Cu2MgGeTe4 in I-42m by HSE06 → energy of formation -0.40 eV/atom